Calculated properties

Calculations on a surface Rh atom (bonded to 9 Rh, and to O of the adsorbate; 0.1 Å above the adsorbate-free surface's top heavy atom; one of 3 alike) beside intact adsorbed Ti(OMe)4 on bare Rh(111) (coverage 1.01 per nm²) with r2SCAN ΔSCF on r2SCAN+rVV10 geometries (remark: its lab check passed, but had no case like this) yield a core-level Rh 3d5/2 binding energy (from the Fermi level, calibrated to one measured line) of 307.13 eV, a core-level Rh 3d5/2 binding-energy shift (relative to the substrate's own line) of -0.09 eV, an initial-state part of the Rh 3d5/2 shift (relative to the substrate's own line) of -0.19 eV and a final-state (screening) part of the Rh 3d5/2 shift (relative to the substrate's own line) of 0.10 eV.